Task: estimate the HSE06 result for a (001) slab of scheelite-type CsTcO4 in I4_1/a, no. 88 (film 13.9 angstroms in thickness).
Answer: theoretical smallest direct gap 5.278 eV

Task: estimate the LDA result for an atomically thin sheet of AlAsSiS in P3m1, no. 156 (3 monolayers).
Answer: theoretical smallest direct gap 1.264 eV

Task: estimate the MS1 result for an atomically thin sheet of NaH3O2 in Pbca, no. 61 (2 monolayers).
Answer: theoretical smallest direct gap 4.723 eV

Task: estimate the PBEsol result for a (100) slab of Cd3SnSe4 in I-42m, no. 121 (film 12.5 angstroms in thickness).
Answer: theoretical smallest direct gap 0.539 eV

Q: What does LDA give for a (010) slab of MgBe2Se3 in Cc, no. 9 (film 5.8 angstroms in thickness)?
A: The theoretical smallest direct gap is 2.726 eV.

Q: What does GLLB-SC give for the (110) surface of LiTlSe2 in I-42d (4.2 Å film)?
A: The theoretical smallest direct gap is 2.791 eV.

Task: estimate the rVV10 result for an atomically thin sheet of ordered Cd0.5Hg0.5Te in P2_1/c, no. 14 (1 ML).
Answer: theoretical smallest direct gap 1.367 eV

Q: What does HSE06 give for PbO2 in Pnnm, no. 58 (remark: doubtful: the gap is so narrow that the bands may be crossed or inverted)?
A: The theoretical smallest direct gap is 0.293 eV.

Experiment gives bulk Sb2Se3 (orthorhombic, Pnma) a smallest direct gap of 1.17 eV (298 K).
Q: What does optB88-vdW give for a (010) slab of Sb2Se3 in P2_1/m, no. 11 (film 4.0 angstroms in thickness)?
A: The theoretical smallest direct gap is 1.765 eV.

Measurements on HgS (α (cinnabar, hexagonal), P3121) find a band gap of 2.0 eV.
Task: estimate the HSE06 result for HgS in Pmn2_1, no. 31.
Answer: theoretical smallest direct gap 1.434 eV and median energy of the optical transitions 4.625 eV

Q: What does HISS give for a (010) slab of Pb3CdSeTe3 in Amm2, no. 38 (film 17.6 angstroms in thickness)?
A: The theoretical smallest direct gap is 1.336 eV.

Q: What does LDA give for Sr2Ag2ZrS5 in C2/m, no. 12?
A: The theoretical smallest direct gap is 0.583 eV.